| Formula | Symmetry | Case | Method | Result |
|---|---|---|---|---|
| NiCu2Zn3 | P-3m1 | - | optB86b-vdW | density of states within about 0.4 eV of the Fermi level 0.345 states/eV per atom |
| PdNb2S2Se4 | C2/m | sheet, 2 layers | DFT-HSE06 | theoretical band gap 0.00 eV |
| Ag₄CuIn | P4/mmm, #123 | Mg-for-Ag substitution (13-fold site), 1 of 16 replaced | DFT-r2SCAN | lattice constant a 3.003 Å; lattice constant c 11.48 Å; mean distance from the doped site to its 13 nearest neighbours 2.894 Å; change in volume per atom 0.289 % |
| VPt₄S₃Se₇ | Cm, #8 | - | mBEEF | theoretical band gap 0.00 eV |